First-principles data

formula, symmetry, system, theory, remark, result
W6MoN7 (tungsten molybdenum nitride), "Cm, no. 8", "neutral point defect V(W) (site 3 of 6), 42-atom cell, μi = μi(pure element)", DFT (PBE), -, defect formation energy -3.02 eV
BiSb3SeTe5, -, "neutral point defect V(Te) (site 2 of 5) in a sheet, 20-atom cell, μi = μi(pure element)", DFT-LDA, doubtful: it includes the strain energy of another functional's geometry, defect formation energy 1.33 eV
B1 TaC, -, "point defect B(C), 1 out of 16", DFT (PBEsol), -, density of states within about 0.4 eV of the Fermi level 0.317 states/eV per atom
SnSiS2Se2, "P1, no. 1", -, PBE0@PBE, -, calculated band gap 3.33 eV
ScCu2PS2, "I4/mmm, no. 139", -, DFT (PBEsol), -, calculated band gap 0.00 eV
ZrTi3Te4P2, -, free-standing 2D crystal, DFT (PBE), -, density of states within about 0.4 eV of the Fermi level 0.460 states/eV per atom
chalcopyrite NaPN2, "I-42d, no. 122", -, HSE06+D3(BJ)-ATM, -, calculated band gap 6.15 eV
Ni2GeSi, "Pmc21, no. 26", "(010)-oriented surface, 11.5 Å thick", MACE-MPA-0 (machine-learned potential), -, surface energy 1.86 J/m²
Ga2SeS, -, free-standing 2D crystal, DFT-LDA, -, calculated band gap 2.29 eV
YSc4N5 (yttrium scandium nitride), "C2/m, no. 12", -, PET-OMat-S (machine-learned potential), without LO-TO splitting, top optical phonon 601 cm⁻¹
Sn2S3Se, "P3m1, no. 156", -, PBE+D3, -, calculated widest gap near the Fermi level 0.692 eV; calculated gap between filled and empty levels 0.692 eV
HfNiGeSi, "P21/m, no. 11", "(010)-oriented surface, 7.3 Å thick", DFT-LDA, -, calculated band gap 0.00 eV
delta-MoN, P63mc, -, r2SCAN meta-GGA, -, density of states within about 0.4 eV of the Fermi level 0.363 states/eV per atom
ZrTiGe2Si2, "C2, no. 5", -, PET-MAD-S 1.6 (machine-learned potential), without LO-TO splitting, top optical phonon 367 cm⁻¹
CdHgSTe, "P3m1, no. 156", "(11-20)-oriented surface, 6.7 Å thick", DFT (PBE), -, electron affinity 4.27 eV
Na3AgIn2, Fd-3m, -, r2SCAN meta-GGA, -, density of states within about 0.4 eV of the Fermi level 0.330 states/eV per atom
GeSb2Se2Te2, -, free-standing 2D crystal, LAK, doubtful, ionization potential 6.05 eV
InGaAs2, P3m1, "neutral Ga-on-In antisite, 36-atom cell, from the pure elements", PET-OMat-S+D3(BJ) (machine-learned potential), -, defect formation energy -0.32 eV
InGaAsSb, "P3m1, no. 156", "(11-20)-oriented surface, 6.5 Å thick", DFT (PBE), -, mean distance to the nearest neighbour 2.600 Å; distance between the film's outermost nuclei 5.188 Å; shortest distance between two atoms 2.489 Å
Zn4Te3S, "P-43m, no. 215", -, DFT (PBEsol), -, highest zone-centre vibration of the computed cell 261.0 cm⁻¹; energy of mixing from ZnTe and ZnS in the F-43m structure 42.97 meV/atom
LaRh3B2 (lanthanum rhodium boride), "P6/mmm, no. 191", "neutral point defect V(B), 36-atom simulation cell", r2SCAN meta-GGA, -, mean outward shift of the defect site's first shell of neighbours 0.124 Å; largest shift of a host atom 0.149 Å
ZnSiP2, "R3m, no. 160", "(11-20)-oriented surface, 3.8 Å thick", DFT (PBE), -, ionization potential 5.83 eV
BiSbSe2, "P3m1, no. 156", "neutral point defect Se(Bi) (site 2 of 3), 36-atom cell, μi = μi(pure element)", MACE-MPA-0 (machine-learned potential), doubtful: it includes the strain energy of another functional's geometry, defect formation energy 1.47 eV
BiSbSeTe2, "Pm, no. 6", -, PET-OMat-S+D3(BJ) (machine-learned potential), -, energy of formation -0.23 eV per atom
β-GaSe, "P63/mmc, no. 194", "free-standing 2D crystal, 2L", PET-MAD-S 1.6+D3(BJ) (machine-learned potential), -, cleavage energy 0.31 J/m²
HgSiCSe, -, "sheet, under +1.5% of biaxial strain in its plane", revPBE+D3(BJ), doubtful, work function 4.09 eV
Pt2InAs (platinum indium arsenide), "Pmn21, no. 31", "(100)-oriented surface, 7.4 Å thick", DFT (PBEsol), -, surface energy 1.18 J/m²
MoB4 (molybdenum boride), "Immm, no. 71", -, DFT (PBEsol), -, volume 8.4 Å³ per atom
silver subfluoride (Ag2F), P-3m1, "(11-20) surface, 6.1 Å film", DFT (PBE), -, work function 4.71 eV
BiScSb2Se2Te4, "Pm, no. 6", -, TASK, -, hole mass (harmonic mean over directions) 0.477 m_e
zinc-blende SiSn, -, "(110)-oriented surface, 4.3-Å-thick slab passivated with hydrogen", HSE06@PBE, -, calculated smallest direct gap 2.614 eV
rock-salt LiCl, Fm-3m, "Mg substituting for Li, 1 in 27", r2SCAN+D3(BJ)-ATM, -, substitution energy 3.56 eV